## HCl/m-WO$_3$(001) at a coverage of 5.5 HCl per nm², starting from the clean surface, reaction HCl(g) → HCl(surface, split or whole), periodic surface cell, 1.08 nm² in area
r2SCAN+rVV10 results
remark: not checked against measurements
mean reaction energy (from zero up to this coverage): -0.85 eV
mean reaction energy (from 3.7 per nm² up to this coverage): -0.69 eV